Task: estimate the RPBE//rev-vdW-DF2 result for the step NbBr₅* + Si* → NbBr₄* + SiBr* on Si-terminated NbSi₂(101̄2) at a pre-existing Si coverage of 13.7 per nm² (1.53 nm² surface supercell) (remark: the surface itself rearranges; the layer has a lower arrangement that the search missed).
Answer: E_TS − E_IS, with the reactants adsorbed separately as the initial state 0.51 eV

Task: estimate the PBEsol on HSE06 geometries result for Ga on Al's site next to interstitial Cu in α-Al2O3 (space group R-3c) (charge +2, spin 1/2, about C1 symmetry, nucleus: Al with 6 O at 1.81 to 2.00 Å and 1 Cu at 2.24 Å, 2.24 Å from the atom with the most spin).
Answer: ²⁷Al C_Q -2.20 MHz and net spin within the atom's Voronoi cell -0.003 electrons

Q: What does r2SCAN meta-GGA give for an O atom (bonded to 2 Ga and 1 Zn; 2.79 Å from the defect) at an O vacancy (charge +2; the missing O was bonded to 2 In and 1 Ga; nearest metals In at 2.3 Å, In at 2.3 Å, Ga at 3.2 Å, Ga at 3.3 Å and Ga at 3.3 Å) in amorphous In-Ga-Zn oxide (In:Ga:Zn = 1:1:2) (remark: not checked against measurements; a learned potential made the glass; includes a lasting rearrangement of the glass; without the cell's charged background, about 0.2 eV higher per unit of positive charge; with the core hole its sign may differ)?
A: The initial-state oxygen 1s core-electron binding energy minus its mean value in the film without defects is -0.07 eV and the initial-state O 1s core-level binding energy shift relative to the same atom in the defect-free structure is -0.15 eV.

Q: What does RPBE on rescaled r2SCAN geometries give for the Mn_Ir + C_i defect complex in Ir (space group Fm3̄m) (supercell of 108 sites, pair distance 4.32 Å, 1 shared host neighbour, C with 6 neighbouring Ir) (remark: not checked against measurements; the functionals find different magnetic states)?
A: The binding energy (positive for attraction) is 0.052 eV.

Task: estimate the r2SCAN+rVV10 result for a near-interface O vacancy in interface model 3 of SiO₂ on Si(001) (0.9 Å into the Si from interface 1, total charge 0, reaction: Si-Si + H2O → Si-OH + H-Si) (remark: one path at one site in one model; the bonds that change differ from those named; not checked against measurements).
Answer: E_a,rev 1.42 eV

Task: estimate the HSE06 hybrid DFT result for wurtzite-type Zn₀.₆₇Mg₀.₃₃O containing 4.17 at.% substitutional selenium on an anion basis (stress-free, Zn₃₂Mg₁₆O₄₆Se₂ SQS supercell, one configuration) (remark: the same calculation in r2SCAN+rVV10 missed its lab check).
Answer: high-frequency relative permittivity ε_∞ perpendicular to c 3.50 and ε_zz^∞ (z ∥ c) 3.57

Q: What does HSE06 (partly with r2SCAN force constants) + T-matrix and Boltzmann transport give for substitutional Ce on the In site in ZnInGaO₄ (space group R3m) (ordered host, 1×10²⁰ defects per cm³ in charge state +1, excluding free-carrier scattering) (remark: the same calculation in r2SCAN missed its lab check on dopants that give free carriers; the defect's scattering is probably a little low; the real, disordered material conducts heat much less well)?
A: The κ_lat perpendicular to c at 300 K is 25.5 W/mK and the lattice thermal conductivity along the c axis at 300 K is 16.8 W/mK.

Task: estimate the PBE0-D3(BJ) on r2SCAN+rVV10 geometries result for the reaction Si-O + H2S → Si-SH + H-O of one molecule with one Si-O bond in amorphous SiO₂ with one OH group per six Si atoms (Si₃₆O₇₅H₆ model) (for one 1.61 Å Si–O bond chosen for its low-energy transition state, attacked Si coordinated by 4 O, leaving O by 2 Si, Si–O–Si angle 140°) (remark: the same calculation in r2SCAN+rVV10 missed its lab check on reaction energies; the glass is a bond-switching model).
Answer: reaction energy relative to the gas-phase molecule and the pristine glass (negative = exothermic) 0.51 eV